HISS gives missing O atom with 2 F atoms added, near the boundary of amorphous Al$_2$O$_3$ on amorphous InGaZnO$_4$ (at a depth of 1.4 Å in amorphous Al$_2$O$_3$ from interface 2) (remark: one site in one model; a nearby site is lower; a lower state of another sort isn't counted; a lower structure may be missing; not checked against measurements) a reaction energy for defect passivation using F$_2$ molecules as source or sink of atoms, Fermi level at the middle of the amorphous InGaZnO$_4$ band gap (exothermic negative) of -5.61 eV and a passivation energy from 2 HF with H$_2$ as by-product, negative when exothermic, Fermi level mid-gap in amorphous InGaZnO$_4$ of 0.47 eV.

r2SCAN meta-GGA predicts that a V_O–2F complex near the a-SiO$_2$/a-InGaZnO$_4$ interface in model 2 (at a depth of 0.5 Å in amorphous SiO$_2$ from interface 2) (remark: one site in one model; includes a wider rearrangement of the stack; not checked against measurements) has a reaction energy for defect passivation using F$_2$ molecules as source or sink of atoms, Fermi level at the middle of the amorphous InGaZnO$_4$ band gap (exothermic negative) of -6.94 eV and a passivation energy from 2 HF with H$_2$ as by-product, negative when exothermic, Fermi level mid-gap in amorphous InGaZnO$_4$ of -1.30 eV.

r2SCAN meta-GGA gives a Si dangling bond (backed by three Si, a model of the Pb1 centre) with added F near the interface of SiO$_2$/Si(001) interface (at a depth of 0.7 Å in the Si from interface 2) (remark: one site in one model; the site was built around H, so may be tight; a lower structure may be missing; not checked against measurements) an energy of the passivation reaction with respect to free F$_2$ molecules, for a Fermi level at the center of the Si bandgap (negative values exothermic) of -4.91 eV and an energy of passivation by HF with elimination of 1/2 H$_2$ (E$_F$ midway between the Si VBM and CBM, negative if exothermic) of -2.09 eV.

HISS predicts that a Ga dangling bond (backed by three N) with added F near the interface of SiO2 on the polar faces of GaN (in the GaN, 0.7 Å away from interface 1 with SiO$_2$, gallium face (0001)) (remark: one site in one model; the site was built around H, so may be tight; a lower structure may be missing; not checked against measurements) has a final-minus-initial energy of the passivation reaction, exchanging atoms with molecular F$_2$, at E$_F$ = E$_v$ + E$_g$/2 of GaN of -3.29 eV and a passivation reaction energy (negative if exothermic) from HF, releasing 1/2 H2 (Fermi level at mid-gap of GaN) of -0.25 eV.

r2SCAN meta-GGA predicts that an O vacancy with added F near the interface of amorphous HfO2 on amorphous InGa3Zn2O8 (0.1 Å into the amorphous HfO2 from interface 2) (remark: one site in one model; the defect moves or rebonds away from this site; a lower structure may be missing; not checked against measurements) has a reaction energy for defect passivation using F$_2$ molecules as source or sink of atoms, Fermi level at the middle of the amorphous InGa$_3$Zn$_2$O$_8$ band gap (exothermic negative) of -2.59 eV and an E$_{reaction}$ (passivation by HF, −1/2 H$_2$) at E$_F$ = E$_{midgap}$ of a-InGa$_3$Zn$_2$O$_8$, negative for exothermic of 0.23 eV.

HISS predicts that missing O atom with F added, near the boundary of amorphous Al$_2$O$_3$ on amorphous In$_3$GaZn$_2$O$_8$ (at a depth of 0.4 Å in amorphous Al$_2$O$_3$ from interface 1) (remark: one site in one model; a lower structure may be missing; not checked against measurements) has a reaction energy for defect passivation using F$_2$ molecules as source or sink of atoms, Fermi level at the middle of the amorphous In$_3$GaZn$_2$O$_8$ band gap (exothermic negative) of -2.93 eV and an E$_{reaction}$ (passivation by HF, −1/2 H$_2$) at E$_F$ = E$_{midgap}$ of a-In$_3$GaZn$_2$O$_8$, negative for exothermic of 0.11 eV.

r2SCAN meta-GGA gives missing O atom with F added, near the boundary of amorphous HfO$_2$ on amorphous InGaZn$_4$O$_7$ (at a depth of 5.4 Å in amorphous HfO$_2$ from interface 1) (remark: one site in one model; the defect moves or rebonds away from this site; a lower structure may be missing; not checked against measurements) a reaction energy for defect passivation using F$_2$ molecules as source or sink of atoms, Fermi level at the middle of the amorphous InGaZn$_4$O$_7$ band gap (exothermic negative) of -2.55 eV and an E$_{reaction}$ (passivation by HF, −1/2 H$_2$) at E$_F$ = E$_{midgap}$ of a-InGaZn$_4$O$_7$, negative for exothermic of 0.27 eV.

HSE06 hybrid DFT gives an O vacancy with added F near the interface of amorphous Al2O3 on amorphous InGaZn4O7 (2.2 Å into the amorphous InGaZn4O7 from interface 1) (remark: one site in one model; a lower structure may be missing; not checked against measurements) a reaction energy for defect passivation using F$_2$ molecules as source or sink of atoms, Fermi level at the middle of the amorphous InGaZn$_4$O$_7$ band gap (exothermic negative) of -4.28 eV and an E$_{reaction}$ (passivation by HF, −1/2 H$_2$) at E$_F$ = E$_{midgap}$ of a-InGaZn$_4$O$_7$, negative for exothermic of -1.38 eV.

r2SCAN meta-GGA gives missing O atom with 2 F atoms added, near the boundary of amorphous HfO$_2$ on amorphous In$_3$GaZn$_2$O$_8$ (at a depth of 2.9 Å in amorphous In$_3$GaZn$_2$O$_8$ from interface 1) (remark: one site in one model; includes a wider rearrangement of the stack; a lower structure may be missing; not checked against measurements) a reaction energy for defect passivation using F$_2$ molecules as source or sink of atoms, Fermi level at the middle of the amorphous In$_3$GaZn$_2$O$_8$ band gap (exothermic negative) of -6.11 eV and a passivation energy from 2 HF with H$_2$ as by-product, negative when exothermic, Fermi level mid-gap in amorphous In$_3$GaZn$_2$O$_8$ of -0.47 eV.

r2SCAN meta-GGA predicts that a regular Si-Si bond with added F near the interface of Si4O5N2 on Si(001) (at a depth of 1.0 Å in the Si from interface 1) (remark: one site in one model; not checked against measurements) has an energy of the passivation reaction with respect to free F$_2$ molecules, for a Fermi level at the center of the Si bandgap (negative values exothermic) of -3.68 eV and an energy of passivation by HF with elimination of 1/2 H$_2$ (E$_F$ midway between the Si VBM and CBM, negative if exothermic) of -0.87 eV.

HSE06 hybrid DFT predicts that an O vacancy with added F near the interface of amorphous Al2O3 on bixbyite In2O3(001) (0.0 Å into the bixbyite In2O3 from interface 1) (remark: one site in one model; not checked against measurements) has a reaction energy ΔE for passivation with a reservoir of F$_2$ molecules and the Fermi level in the middle of the bixbyite In$_2$O$_3$ band gap (exothermic if ΔE < 0) of -4.67 eV and a passivation reaction energy (negative if exothermic) from HF, releasing 1/2 H2 (Fermi level at mid-gap of bixbyite In2O3) of -1.76 eV.

r2SCAN meta-GGA predicts that a •Si≡C3 center with F added close to the interface of SiO$_2$ with (11$\bar{2}$0)-oriented 4H-SiC (distance 0.8 Å from interface 2 into 4H-SiC) (remark: one site in one model; the site was built around H, so may be tight; a lower structure may be missing; not checked against measurements) has a ΔE$_{pass}$ (molecular F$_2$ reference, E$_F$ at 4H-SiC midgap, negative if exothermic) of -5.23 eV and a passivation reaction energy (negative if exothermic) from HF, releasing 1/2 H2 (Fermi level at mid-gap of 4H-SiC) of -2.41 eV.

HISS gives missing O atom with F added, near the boundary of amorphous HfO$_2$ on amorphous In$_2$O$_3$ (at a depth of 5.4 Å in amorphous HfO$_2$ from interface 1) (remark: one site in one model; a nearby site is lower; a lower state of another sort isn't counted; a lower structure may be missing; not checked against measurements) a reaction energy for defect passivation using F$_2$ molecules as source or sink of atoms, Fermi level at the middle of the amorphous In$_2$O$_3$ band gap (exothermic negative) of -4.12 eV and an E$_{reaction}$ (passivation by HF, −1/2 H$_2$) at E$_F$ = E$_{midgap}$ of a-In$_2$O$_3$, negative for exothermic of -1.08 eV.

r2SCAN meta-GGA predicts that missing O atom with 2 F atoms added, near the boundary of amorphous HfO$_2$ on amorphous InGaZnO$_4$ (at a depth of 0.0 Å in amorphous HfO$_2$ from interface 1) (remark: one site in one model; includes a wider rearrangement of the stack; a lower structure may be missing; not checked against measurements) has a reaction energy for defect passivation using F$_2$ molecules as source or sink of atoms, Fermi level at the middle of the amorphous InGaZnO$_4$ band gap (exothermic negative) of -4.89 eV and a passivation energy from 2 HF with H$_2$ as by-product, negative when exothermic, Fermi level mid-gap in amorphous InGaZnO$_4$ of 0.74 eV.

HSE06 hybrid DFT gives a Si dangling bond (backed by one Ge, one O and one Si) with added F near the interface of HfO2/SiO2 on Si0.5Ge0.5(001) strained to Si (0.4 Å into the Si0.5Ge0.5 from interface 4, the lower (001) face of Si0.5Ge0.5 against SiO2) (remark: one site in one model; the site was built around H, so may be tight; a lower structure may be missing; not checked against measurements) a final-minus-initial energy of the passivation reaction, exchanging atoms with molecular F$_2$, at E$_F$ = E$_v$ + E$_g$/2 of Si$_{0.5}$Ge$_{0.5}$ of -5.45 eV and a passivation reaction energy (negative if exothermic) from HF, releasing 1/2 H2 (Fermi level at mid-gap of Si0.5Ge0.5) of -2.55 eV.

HSE06 hybrid DFT predicts that an O vacancy with added 2 F near the interface of amorphous Al2O3 on β-Ga2O3(-201) (at a depth of 1.1 Å in amorphous Al$_2$O$_3$ from interface 1) (remark: one site in one model; a lower structure may be missing; not checked against measurements) has a passivation reaction energy (negative if exothermic) exchanging atoms with F2 molecules (Fermi level at mid-gap of β-Ga2O3) of -6.60 eV and a passivation reaction energy (negative if exothermic) from 2 HF, releasing H2 (Fermi level at mid-gap of β-Ga2O3) of -0.79 eV.

HSE06 hybrid DFT predicts that a Si dangling bond (backed by two Si and one O) with added F near the interface of HfO2/nitrided SiO2 on Si(001) (0.4 Å deep in Si, interface 1, top SiO$_2$/Si(001) interface) (remark: one site in one model; the site was built around H, so may be tight; a lower structure may be missing; not checked against measurements) has an energy of the passivation reaction with respect to free F$_2$ molecules, for a Fermi level at the center of the Si bandgap (negative values exothermic) of -5.33 eV and an energy of passivation by HF with elimination of 1/2 H$_2$ (E$_F$ midway between the Si VBM and CBM, negative if exothermic) of -2.43 eV.

HISS gives an As dangling bond (back-bonded to two Ga and one In) with added F near the Al$_2$O$_3$/In$_{0.5}$Ga$_{0.5}$As(110) interface (1.0-Å depth in In$_{0.5}$Ga$_{0.5}$As relative to interface 2, where the lower (110) face of In$_{0.5}$Ga$_{0.5}$As meets Al$_2$O$_3$) (remark: one site in one model; the site was built around H, so may be tight; a lower structure may be missing; the passivant also bonds to other atoms; not checked against measurements) a final-minus-initial energy of the passivation reaction, exchanging atoms with molecular F$_2$, at E$_F$ = E$_v$ + E$_g$/2 of In$_{0.5}$Ga$_{0.5}$As of -2.48 eV and a passivation reaction energy (negative if exothermic) from HF, releasing 1/2 H2 (Fermi level at mid-gap of In0.5Ga0.5As) of 0.56 eV.